Simulation summary

Crystal	Symmetry	Theory	Result
orthorhombic Fe$_{2}$VB$_{4}$	Immm, orthorhombic	r²SCAN	vanadium 3d density of states at the Fermi energy per eV per vanadium atom 0.77; iron 3d density of states at the Fermi energy per eV per iron atom 0.75; boron 2p density of states at the Fermi energy per eV per boron atom 0.078
monoclinic Ga$_{4}$Sr$_{3}$Ba$_{2}$	P2$_{1}$/c, monoclinic	r²SCAN	barium 5d density of states at the Fermi energy per eV per barium atom 0.71; strontium 4d density of states at the Fermi energy per eV per strontium atom 0.45; gallium 4s density of states at the Fermi energy per eV per gallium atom 0.007; gallium 4p density of states at the Fermi energy per eV per gallium atom 0.62